First-principles data

Compound, Symmetry, System, Method, Remark, Result
(001)-oriented freestanding β-Ga2O3 (C2/m) film 6 cation layers thick, -, "indexed on a 12.2 × 3.0 × 5.8 Å cell, 2×1 cell, with 1 × (O added as a peroxide) on each face per 37 Å² cell", PBEsol on r2SCAN+rVV10 geometries, not checked against measurements, "surface energy γ (mean of both faces, relative to the crystal and free O2 at 0 K) 1.3 J/m^2; energy relative to the bulk β (C2/m) phase and free O2 at 0 K 260.1 meV per cation; energy change on O2 uptake by the bare film to form peroxide, per oxygen atom added (negative if favored) -0.174 eV; absolute vacuum-level difference between the two surfaces 0.00 eV"
amorphous InGaZnO4, -, "O atom (bonded to 2 In and 1 Ga; 3.14 Å from the defect) at an O vacancy holding two H (charge 0; as two H on metals; the missing O was bonded to 2 In and 1 Zn; nearest metals In at 2.0 Å, In at 2.4 Å, Zn at 3.2 Å, Ga at 3.3 Å and Ga at 3.6 Å)", r²SCAN, such values missed their lab check; a learned potential made the glass, nuclear quadrupole coupling constant C_Q of ¹⁷O 4.34 MHz; asymmetry parameter η of the electric field gradient tensor 0.61
regular O site near the interface between amorphous InGaZn4O7 and amorphous HfO2 on top of it, -, "1.8 Å into the amorphous InGaZn4O7 from interface 1, total charge +1, reaction: O-H → H on another O, sought towards the channel's middle", HISS, one path at one site in one model; not checked against measurements, "Ea,fwd 0.40 eV; reverse barrier 0.14 eV; ΔE_rxn 0.26 eV"
perovskite BaSnO3, -, "(001) film at +1% biaxial strain, space group Fmmm, pseudocubic axes a ≤ b", GGA-PBEsol, not checked against measurements; its symmetry isn't settled, "lattice constant a 4.164 Å; unit-cell edge length b 4.164 Å; cell length c 4.094 Å; volume per formula unit 70.97 Å³; ⟨B–X–B⟩ angle (B = octahedral cation, X = bridging anion) 174.4 deg"
solid HfF4, C2/c, etch reaction HfF4(s) + H2(g) → HfHF3(g) + HF(g), RPBE//r2SCAN+rVV10, only r2SCAN+rVV10 has a lab check's verdict, "overall reaction energy, normalized per atom removed 2.47 eV"
amorphous Al2O3 with 7.2 OH per nm², -, "surface Al atom (bonded to 4 O, and to Cl of the adsorbate; 1.5 Å below the adsorbate-free surface's top heavy atom) beside reacted SiHCl3 (split into Cl2H2OSi (with OH from the slab, with no bond to the surface) and Cl (on Al)), coverage 0.90 per nm²", r2SCAN+rVV10, "one small patch, and a learned potential made the glass; the surface is metastable, as it has a lower form; other products may be lower", minimum bond distance r_min(Al–O) 1.79 Å; d_max(Al–O) 1.94 Å; Al–Cl(ads) bond length 2.16 Å
the aqueous cleavage of the Si-O bond of Si(OH)3-OSi(OH)3 (a cluster model of SiO2) by water (helped by H2PO4⁻), -, "3 further explicit waters, etchant at 1 mol/L, an alternative to the lowest path found, associative path", LC-ωPBE-D3(BJ)/SMD//B3LYP-D4, this method missed its lab check, Gibbs free energy barrier at 25 °C (largest rise from the reactants or any preceding minimum) 64.6 kJ/mol
monoclinic ZrO2, P21/c, Pd on Zr's site, r²SCAN, -, QTAIM charge of the Pd atom with the defect in the 0 charge state 1.53 e; QTAIM charge of the Pd atom with the defect in the -1 charge state 1.32 e; QTAIM charge of the Pd atom with the defect in the -2 charge state 0.93 e; QTAIM charge of the Pd atom with the defect in the -3 charge state 0.62 e; QTAIM charge of the Pd atom with the defect in the -4 charge state 0.13 e
amorphous phase of In-Ga-Zn-O with 2:1:3 cation stoichiometry, -, "O atom (neighbours Zn at 1.93 Å (which has 4 O), Ga at 1.96 Å (6 O), In at 2.16 Å (4 O), Ga at 2.24 Å (5 O); 4.01 Å from the defect) at an O vacancy holding one H (charge 0; as H on metal; the missing O was bonded to 2 In, 1 Ga and 1 Zn; nearest metals Zn at 2.1 Å, In at 2.2 Å, In at 2.2 Å, Ga at 2.2 Å and Zn at 3.4 Å)", LAK on r2SCAN geometries, a learned potential made the glass; this form is never the stable one in HSE06, spin-up minus spin-down s-electron count in the atomic PAW sphere 0.004 electrons; p spin population ρp inside the atom's PAW sphere 0.083 electrons
elementary step CH2CHCHC* + * → CHCHCHC* + H* on tetragonal WSi2(112) with Si termination, -, -, harmonic transition-state theory on rev-vdW-DF2, this method missed its lab check on barriers, "log10 kb (s⁻¹ per site, unit coverages) at 300 °C 3.5"
α-calcium difluoride, -, "H_i-O_F complex, charge 0, C3v symmetry, local vibrational mode: the highest of 2, mainly a stretch of O-H", r²SCAN, -, ω_harm 3743 cm⁻¹; harmonic wavenumber with deuterium substituted for the hydrogen atom of the defect 2727 cm⁻¹; harmonic frequency ω with the defect oxygen atom labeled as ¹⁸O instead of ¹⁶O 3730 cm⁻¹
unsupported 5-cation-layer HfO2 (111) slab cleaved from the monoclinic P21/c phase, -, "double-sided HF adsorption, 4 per side per 49 Å² cell", r2SCAN+rVV10, not checked against measurements, "ECN of cation layer 1 from each surface, averaged over the two sides 6.6; ECN of cation layer 2 from each surface, averaged over the two sides 6.7; ECN of cation layer 3 from each surface, averaged over the two sides 6.8"
gaseous SiFI2, -, name: fluorodiiodosilyl radical, CCSD(T)//ωB97X-D3(BJ), not checked against measurements, vertical ionization energy 8.40 eV; VEA 2.14 eV; EA_ad 3.11 eV; vertical detachment energy of the anion 3.62 eV
"intermediate in the aqueous cleavage of the Si-Si bond of SiH-Si at a corner of a ten-atom cage cut from silicon and capped with H, as on a (111) face (a cluster model of silicon) by HF2⁻", -, "3 further explicit waters, etchant at 1 mol/L, associative path; at this point: adduct", B3LYP-D4/C-PCM, -, Si–Si distance to the leaving group 2.349 Å; Si–F bond distance (new bond) 1.905 Å; new bond–leaving group bond angle 90 deg
the aqueous cleavage of the Al-O bond of AlF2(H2O)-OAl(OH)2(H2O) (a cluster model of Al2O3) by H3PO4, -, "3 further explicit waters, etchant at 1 mol/L, a path on which the metal first binds the new group", ωB97M-V/SMD//B3LYP-D4, "this method missed its lab check; includes the metal's uptake of water; the metal may hold too few waters; forms with a further bridge, which can be much lower, were left out", "electronic energy change on forming the reactant complex from the isolated reactants -93.0 kJ/mol; Eel(TS1, Al-O formation) − Eel(separated reactants) -80.5 kJ/mol; INT electronic energy vs. separated reactants (non-water ligand added to metal, target bond unbroken) -126.9 kJ/mol; electronic energy ΔE of the second TS (rupture of the Al–O bond) measured from the separated reactants -88.5 kJ/mol; electronic energy ΔE of the product complex referenced to the free reactants -102.9 kJ/mol"
gas-phase reaction Cu(hfac)(vtms) → Cu(hfac) + SiMe3(vinyl), -, "hfac: hexafluoroacetylacetonato, vtms: vinyltrimethylsilane", PBE0-D3(BJ), -, "d_min(Cu-C) to the leaving ligand in the reactant 1.976 Å; longest Cu-C contact to the leaving ligand before dissociation, in the reactant 1.983 Å; total Wiberg-Mayer bond index to the leaving ligand 0.77; net Bader charge on the leaving group in the reactant -0.01 e; vertical electronic dissociation energy (unrelaxed fragments) 220 kJ/mol"